clean ruthenium (0001) surface, ordered monolayer of the phosphonic acid C10H6F17O3P (R-PO(OH)2 → RPO3* + H2, R = 1H,1H,2H,2H-perfluorodecyl), surface density 3.17 molecules per nm², 2 in each cell | optB88-vdW on rev-vdW-DF2 geometries (remark: this kind of calculation missed its lab check; such changes were mostly too negative; noisy by about 0.05 eV) | change in work function on coating: 0.87 eV